formula & system & theory & remark & 0 K thermochemical threshold energy [eV] \\
\hline
dissociative attachment of a free electron to HfOCl (gas phase, products HfO⁻ and Cl) & - & ωB97M-V//ωB97X-D3(BJ) & not checked against measurements & 3.65 \\
gas-phase dissociative electron attachment e⁻ + Hf(MeCp)Me(OMe) → HfMe(OMe)⁻ + MeCp & - & PBE0-D3(BJ)//ωB97X-D3(BJ) & not checked against measurements & 4.07 \\
the gas-phase dissociative ionization e⁻ + HtBu-amd → (CH3)2CNHC(CH3)NC(CH3)3 + CH3⁺ + 2 e⁻ & parent molecule: N,N'-di-tert-butylacetamidine & r2SCAN-D4//ωB97X-D3(BJ) & - & 13.23 \\
electron-induced dipolar dissociation of gaseous MoH5 into H⁻ and rearranged MoH4⁺ & - & CCSD(T)//ωB97X-D3(BJ) & not checked against measurements & 9.34 \\
the gas-phase dissociative ionization e⁻ + CdI2 → CdI + I⁺ + 2 e⁻ & - & PBE0-D3(BJ)//ωB97X-D3(BJ) & not checked against measurements & 13.23 \\
gas-phase dissociative electron attachment e⁻ + CF3C≡CF → C3F3⁻ + F & parent molecule: tetrafluoropropyne & ωB97M-V//ωB97X-D3(BJ) & not checked against measurements & 2.83 \\
gas-phase dissociative ionization e⁻ + ZnMe(NEtMe) → Zn(NEtMe) + CH3⁺ + 2 e⁻ & - & PBE0-D3(BJ)//ωB97X-D3(BJ) & not checked against measurements & 13.16 \\
gas-phase dissociative ionization e⁻ + Si(NMe2)(OEt) → Si(OEt) + NMe2⁺ + 2 e⁻ & - & CCSD(T)//ωB97X-D3(BJ) & not checked against measurements; a ground state's spin is unsure; the ion is taken intact, though it has a lower isomer & 12.95 \\
electron-impact dissociative attachment of TeBr3 gas forming TeBr2 and Br⁻ & - & r2SCAN-D4//ωB97X-D3(BJ) & not checked against measurements & -1.86 \\
gas-phase dissociative ionization e⁻ + Ge(allyl)2 → Ge(allyl) + allyl⁺ + 2 e⁻ & - & PBE0-D3(BJ)//ωB97X-D3(BJ) & not checked against measurements & 10.12 \\
formation of the BCl⁺/I⁻ ion pair in electron collisions with free BClI molecules & - & r2SCAN-D4//ωB97X-D3(BJ) & not checked against measurements & 8.87 \\
dissociative attachment of a free electron to IrO2H2 (gas phase, products IrO2H⁻ and H) & - & r2SCAN-D4//ωB97X-D3(BJ) & not checked against measurements & 0.18 \\
the gas-phase dissociative ionization e⁻ + RhF2(NH2) → RhF(NH2)⁺ + F + 2 e⁻ & - & B2GP-PLYP-D3(BJ)//ωB97X-D3(BJ) & not checked against measurements; a ground state's spin is unsure; spin-contaminated & 12.69 \\
gas-phase ion-pair formation e⁻ + EtSH → CH3CHSH⁺ + H⁻ + e⁻ & parent molecule: ethanethiol & PBE0-D3(BJ)//ωB97X-D3(BJ) & not checked against measurements & 10.18 \\
gas-phase dissociative ionization e⁻ + SnH2Et2 → SnHEt2 + H⁺ + 2 e⁻ & - & CCSD(T)//ωB97X-D3(BJ) & not checked against measurements & 16.84 \\
ionizing collision of an electron with a free SiCl(NH2) molecule producing Si(NH2) + Cl⁺ + 2e & - & PBE0-D3(BJ)//ωB97X-D3(BJ) & not checked against measurements & 17.43 \\